formula & case & theory & remark & IAO-derived net atomic charge q(Si) in the ground state [e] \\
\hline
model 3 of the SiO2/Si(001) interface & Si atom (bonded to 1 H at 1.45 Å, 2 O at 1.64 to 1.65 Å and 1 Si at 2.30 Å; bonded to the added H; 0.5 Å into the amorphous SiO2 from the interface) at a regular Si-Si bond with added 2 H (charge 0; 0.6 Å into the Si from the interface) in a stack & HSE06 & one small model of the interface; atoms move off their sites; a lower structure may be missing & 1.17 \\